DFT results

When ordered AlP0.5As0.25Sb0.25 (space group P-42m, No. 111) (under uniaxial strain of -3.6% in the [110] direction) is calculated with B3PW91, the calculated smallest direct gap is 1.366 eV.
When wurtzite CdSe is calculated with GW (G₀W₀@PBEsol), the calculated smallest direct gap is 1.292 eV. Measurements on it find a band gap of 1.74 eV (300 K).
When RbNaTa2O6 (space group P4/mmm) (on the lattice of KNaTa2O6) is calculated with DFT-PBE, the calculated smallest direct gap is 2.336 eV.
We ran HSE06@PBE on Y3Si6N11 (space group P4bm, No. 100) (-2.25% equibiaxial strain in (110)) and found that its calculated smallest direct gap is 4.618 eV.
When AlGa2P3 (space group I-4m2, No. 119) (-2.4% equibiaxial strain in (001)) is calculated with HSE06@PBE, the calculated smallest direct gap is 2.668 eV.
When WSTe (space group R3m, No. 160) is calculated with PBE+D3(BJ), the calculated smallest direct gap is 1.416 eV.
We ran RPBE on zinc-blende ZnTe (under uniaxial strain of -1.6% in the [001] direction) and found that its calculated smallest direct gap is 1.034 eV. Measurements on unstrained ZnTe (zincblende, F-43m) find a band gap of 2.28 eV (300 K).
When ordered ZnSe0.4Te0.6 (space group I-4m2, No. 119) (under uniaxial strain of -1.5% in the [001] direction) is calculated with DFT (r2SCAN), the calculated smallest direct gap is 1.454 eV.
We ran PBE0 on half-Heusler PtScSb and found that its calculated smallest direct gap is 2.185 eV.
When rock-salt NaBr (-3.6% biaxial strain in (001), no Poisson relaxation) is calculated with GW (G₀W₀@PBE), the calculated smallest direct gap is 6.963 eV. Experimentally, unstrained NaBr (NaCl structure, Fm-3m) has a band gap of 7.5 eV.
We ran hybrid DFT (HSE06) on HfSc4GeSi2O14 (space group Cm, No. 8) and found that its calculated smallest direct gap is 6.403 eV.
We ran HSE06@PBE on paraelectric NbLiO3 (space group R-3c, No. 167) (-1.5% equibiaxial strain in (0001)) and found that its calculated smallest direct gap is 4.742 eV. As measured, unstrained NbLiO3 (R3c) has a smallest direct gap of 3.8 eV (single crystal, optical absorption).